SrCuSeF [P4/nmm, tetragonal] / PBEsol (remark: doubtful) / hole mass (harmonic mean over directions) 0.607 m_e
Na2AuCoO4 [Pm] / PBEsol (remark: doubtful) / hole mass (harmonic mean over directions) 4.242 m_e
Pb3Ge5Se2Te6 [Cm], -1% uniaxial strain along [100] / LAK (remark: doubtful) / hole mass (harmonic mean over directions) 0.282 m_e
Se [C2221], -1% uniaxial strain along [010] / r²SCAN+D3(BJ) (remark: doubtful: it relaxed to a cell whose proportions differ from the given one's by over 8%) / hole mass (harmonic mean over directions) 1.140 m_e / energy relative to the unstrained cell 0.155 meV/atom / uniaxial stress, positive in tension -0.066 GPa; vs lab value: unstrained Se (trigonal, P3121): hole mass = 1.4 m_e (density-of-states)
Mg2VO3 [Immm, orthorhombic], +2% uniaxial strain along [010], other dimensions held / r2SCAN / hole mass (harmonic mean over directions) 3.341 m_e / largest spin moment on one atom 2.530 μB / energy relative to the unstrained cell 3.713 meV/atom / uniaxial stress, positive in tension 6.397 GPa
InAlS2Se [Cmc2_1, orthorhombic] / LMBJ / hole mass (harmonic mean over directions) 1.075 m_e
Mg2ZnCdO4 [C2/m] / PBEsol (remark: doubtful) / hole mass (harmonic mean over directions) 1.029 m_e
KAg3ZrSe2S2 [Cmm2, orthorhombic], +2% biaxial strain in the (001) plane / r2SCAN / hole mass (harmonic mean over directions) 0.800 m_e / energy relative to the unstrained cell 3.922 meV/atom / mean in-plane stress, positive in tension 1.137 GPa
UH2O4 [Cmce, orthorhombic], +3% biaxial strain in the (100) plane / PBEsol / hole mass (harmonic mean over directions) 2.057 m_e / energy relative to the unstrained cell 6.028 meV/atom / mean in-plane stress, positive in tension 2.761 GPa
C6H14Fe2N4O4S2 [P-1, triclinic] / r²SCAN+D3(BJ) (remark: doubtful) / hole mass (harmonic mean over directions) 4.384 m_e
nickel hexathiohypodiphosphate [C2/m, monoclinic] / LDA (remark: doubtful: the gap is so narrow that the bands may be inverted) / hole mass (harmonic mean over directions) 0.688 m_e
Sr2Y2O5 [P4/mmm, tetragonal] / HISS (remark: doubtful) / hole mass (harmonic mean over directions) 1.225 m_e
TeAsBr [C2/m, monoclinic], on the lattice of TeAsI / HSE06+D3 (remark: doubtful) / hole mass (harmonic mean over directions) 0.885 m_e
alpha-tungsten(VI) chloride, +2.25% shear strain between [1-100] and [11-20] / HSE06+D3 (remark: doubtful) / hole mass (harmonic mean over directions) 3.817 m_e
trilead tetraoxide [Pbam, orthorhombic], -1% biaxial strain in the (001) plane / optB88-vdW / hole mass (harmonic mean over directions) 0.680 m_e
ThSeF2 [Pmmn], on the lattice of ThSF2 / mTASK / hole mass (harmonic mean over directions) 0.502 m_e
trilithium niobate [P2/c, monoclinic] / PBEsol (remark: doubtful) / hole mass (harmonic mean over directions) 1.814 m_e
Y2SnTe4 [Cm], at 1.5 GPa / TASK / hole mass (harmonic mean over directions) 0.637 m_e
HgCdS2 [R3m, rhombohedral], on the lattice of HgZnS2 / r2SCAN / hole mass (harmonic mean over directions) 0.219 m_e
Ga2Al5P4As3 [R3m, rhombohedral], +1.5% biaxial strain in the (10-10) plane, other dimensions held / r2SCAN / hole mass (harmonic mean over directions) 0.262 m_e / energy relative to the unstrained cell 5.878 meV/atom / mean in-plane stress, positive in tension 2.892 GPa
WMoO6 [R3m, rhombohedral], -0.5% biaxial strain in the (0001) plane / MS2 (remark: doubtful) / hole mass (harmonic mean over directions) 1.685 m_e
alpha-KrF2 [I4/mmm], at 2 GPa / r²SCAN+D3(BJ) (remark: doubtful) / hole mass (harmonic mean over directions) 2.657 m_e
4H-germanium carbide [P6_3mc, hexagonal] / r²SCAN+D3(BJ)-ATM / hole mass (harmonic mean over directions) 0.440 m_e
cadmium metastannate [R32, rhombohedral], on the lattice of ZnSnO3 / r2SCAN / hole mass (harmonic mean over directions) 1.308 m_e